We ran r2SCAN meta-GGA on Sc2GeS (space group R-3m) and found that its bare Drude plasma energy is 2.86 eV, its minimum Drude plasma frequency over polarization directions is 2.51 eV, its position of the lowest plasmon resonance is 17.79 eV, its solar absorptivity of the opaque material is 55 %, its T_lum (film thickness 10 nm) is 33 % and its spectral width of the hyperbolic regime is 0.00 eV.

We ran r2SCAN meta-GGA on intermetallic Mg6AgIn5 (space group Cmmm) and found that its ε″ (interband, 3 eV) is 6.3 and its ε″ (interband, 5 eV) is 1.5.

When intermetallic Ru2InSn (space group Fm-3m) is calculated with r2SCAN meta-GGA, the ε″ (interband, 0.5 eV) is 16, the ε″ (interband, 0.75 eV) is 5.9, the ε″ (interband, 1 eV) is 3.8, the ε″ (interband, 1.25 eV) is 4.8, the ε″ (interband, 1.5 eV) is 7.9 and the ε″ (interband, 2 eV) is 20.

When intermetallic In5Pb3 (space group P4/mmm) is calculated with r2SCAN meta-GGA, the mean Bader basin volume V_Bader of In is 26.6 Å^3 and the mean Bader basin volume V_Bader of Pb is 30.7 Å^3.